With r2SCAN+rVV10 on rescaled r2SCAN geometries, we obtain for F bound to the B vacancy in NbB$_{2}$ (niobium diboride) (P6/mmm) (F coordinated by 1 B) (remark: not checked against measurements; the real crystal is probably full of vacancies, unlike this ideal one) an interstitial F–vacancy binding energy without zero-point correction (positive = attractive) of 2.23 eV and a zero-point-corrected vacancy binding energy E$_{bind}$ of interstitial F (ZPE from r2SCAN, positive when binding is favorable) of 2.24 eV.
With PBEsol on rescaled r2SCAN geometries, we obtain for F bound to the Hf vacancy in HfB$_{2}$ (hafnium diboride) (P6/mmm) (6 B and 2 Hf around the fluorine atom) (remark: not checked against measurements) an interstitial F–vacancy binding energy without zero-point correction (positive = attractive) of 3.24 eV and a zero-point-corrected vacancy binding energy E$_{bind}$ of interstitial F (ZPE from r2SCAN, positive when binding is favorable) of 3.28 eV.